First-principles data

Ti₄Au₄N₃ (space group P4/mmm) | r²SCAN | shear modulus: 38 GPa | modulus of elasticity: 105 GPa
Y2PtGe (space group Amm2) | r²SCAN | shear modulus: 45 GPa | modulus of elasticity: 116 GPa
Y₄RhSe₃ (space group I4̄3m) | r²SCAN | shear modulus: 42 GPa | modulus of elasticity: 105 GPa
MgVO₂ (space group I4₁/amd) | r2SCAN+U | shear modulus: 118 GPa | modulus of elasticity: 290 GPa
CaTl₃ (space group Pm3̄m) | PBEsol | shear modulus: 16 GPa | modulus of elasticity: 43 GPa
BaSrLa6Sc4Mg4Ge8H6 (space group P4mm) | r²SCAN | shear modulus: 43 GPa | modulus of elasticity: 103 GPa
SrMgCdP2 (space group P21/c) | PBEsol | shear modulus: 41 GPa | modulus of elasticity: 99 GPa
Ac₂MgHfTe₆ (space group P2₁/c) | r2SCAN+rVV10 | shear modulus: 22 GPa | modulus of elasticity: 58 GPa
ε-Bi2O3 (space group Pccn) | r²SCAN | shear modulus: 26 GPa | modulus of elasticity: 59 GPa [lab value: Bi2O3 (β (tetragonal)): Young's modulus = 90 GPa (490 nm film on fused quartz, (021) oriented, nanoindentation)]
ScRu₂ (space group Fd3̄m) | r²SCAN | shear modulus: 44 GPa | modulus of elasticity: 122 GPa
Li₂Hf₃Te₇ (space group R3) | r²SCAN | shear modulus: 16 GPa | modulus of elasticity: 40 GPa
CsSrMnCrN₄ (space group P2₁/m) | r²SCAN | shear modulus: 17 GPa | modulus of elasticity: 45 GPa
Ag₈InAl₆MoF₃₂ (space group P1̄) | r²SCAN | shear modulus: 19 GPa | modulus of elasticity: 51 GPa
NaAu₅ (space group P6/mmm) | r²SCAN | shear modulus: 32 GPa | modulus of elasticity: 87 GPa
Pt₇AuSb₁₆ (space group P1̄) | r2SCAN+rVV10 | shear modulus: 63 GPa | modulus of elasticity: 160 GPa
Ba2CdAs2 (space group Pmmn) | r²SCAN | shear modulus: 20 GPa | modulus of elasticity: 50 GPa